Simulation summary

| Compound | Symmetry | Functional | Bulk modulus [GPa] |
|---|---|---|---|
| lithium strontium tin oxide Li₂SrSnO₄ | I4̄2m | DFT-r2SCAN | 80 |